Calculated properties

formula & space group & system & functional & remark & result \\
\hline
baddeleyite-type hafnium dioxide & - & pair made of a scandium-on-hafnium substitution and a tin-on-hafnium substitution, charge -1, atom: O with 1 Sn at 2.08 Å, 2 Hf at 2.16 to 2.21 Å and 1 Sc at 2.33 Å, 2.1 Å from the defect & r2SCAN & - & ground-state q_Bader(O) -1.32 e; shift in the QTAIM atomic charge of O from its value in the defect-free crystal 0.03 e \\
bare β-Ga2O3(010) & - & surface O atom (bonded to Ga, and to Cl of the adsorbate; 0.3 Å above the adsorbate-free surface's top heavy atom) beside reacted Cl2 (split into Cl (on O) and Cl (on Ga)), coverage 0.73 per nm² & r2SCAN on r2SCAN+rVV10 geometries & the surface is metastable, as it has a lower form; other products may be lower; less sure, as electrons probably drifted into a level that the hole pulls down & q_Bader(O) with the core hole (hole charge included) -0.55 e \\
hexagonal lanthanum(III) oxide & - & pair made of a hafnium-on-lanthanum substitution and a zirconium-on-lanthanum substitution, charge state 0, at the O site coordinated by 4 La at 2.37–2.45 Å & r2SCAN & - & Q_O (Bader, single atom at r = 1.3 Å from the defect centre) -1.37 e; Q_O (Bader, single atom at r = 1.6 Å from the defect centre) -1.38 e; mean Bader charge per atom for 2 O atoms lying 2.7 Å from the defect center -1.38 e; mean Bader charge per atom for 2 La atoms lying 2.8 Å from the defect center 2.10 e; mean Bader charge per atom for 2 O atoms lying 3.1 Å from the defect center -1.37 e; mean Bader charge per atom for 2 O atoms lying 3.6 Å from the defect center -1.40 e \\
monoclinic ZrO2 & P21/c & Cl on O's site next to Sc on Zr's site, charge +2, on the O site with 3 Zr at 2.05 to 2.16 Å, atom: O with 1 Cl at 1.73 Å, 2 Zr at 2.20 to 2.39 Å and 1 Sc at 2.34 Å, 1.7 Å from the defect & r2SCAN & - & ground-state q_Bader(O) -0.94 e; shift in the QTAIM atomic charge of O from its value in the defect-free crystal 0.36 e \\
cuprite dicopper oxide & - & pair made of a chlorine-on-oxygen substitution and a chlorine-on-oxygen substitution, charge 0, atom: O with 4 Cu at 1.81 to 2.03 Å, 2.0 Å from the defect & r2SCAN & - & ground-state q_Bader(O) -1.10 e; shift in the QTAIM atomic charge of O from its value in the defect-free crystal 0.00 e \\
GaAs(110) surface with every topmost Ga capped by one OH and every topmost As by one H & - & surface O atom (bonded to H and Ga, and to In of the adsorbate; level with the adsorbate-free surface's top heavy atom) beside the adsorbed product of the step O-H* + InMe3 → O-InMe2* + CH4, adsorbed at a surface density of 0.74 × 10¹⁴ per cm² & r2SCAN on r2SCAN+rVV10 geometries & the surface is metastable, as it has a lower form; the product may have lower forms & ground-state partial charge on O from Bader analysis -1.35 e; q_Bader(O) with the core hole (hole charge included) -0.85 e \\
hydroxylated α-Al2O3(0001), with 15.3 bridging OH per nm² & - & surface O atom (bonded to 2 Al, and to Ni of the adsorbate; accepting an H bond from O; 0.1 Å below the adsorbate-free surface's top heavy atom) beside the adsorbed product of the step O-H* + NiCp2 → O-Ni(C5H5)* + CpH, coverage 0.73 per nm² & r2SCAN on r2SCAN+rVV10 geometries & the product may have lower forms & ground-state partial charge on O from Bader analysis -1.50 e; q_Bader(O) with the core hole (hole charge included) -0.88 e \\
hafnium zirconate & Pc, no. 7 & pair made of an aluminum-on-hafnium substitution and a gallium-on-hafnium substitution, polar orthorhombic, layer-by-layer Hf/Zr ordering on (001), defect charge -2 & r2SCAN & - & partial charge q from Bader analysis of one O atom 2.9 Å away from the defect center, the higher in signed value of 2 types there -1.33 e; Q_O (Bader, single atom at r = 3.3 Å from the defect centre) -1.32 e; Q_Zr (Bader, single atom at r = 3.3 Å from the defect centre) 2.67 e; Q_O (Bader, single atom at r = 3.5 Å from the defect centre) -1.32 e; Bader charge of one O atom 3.7 Å from the defect center (lower value of the 2 types at that distance) -1.43 e; partial charge q from Bader analysis of one O atom 3.7 Å away from the defect center, the higher in signed value of 2 types there -1.26 e \\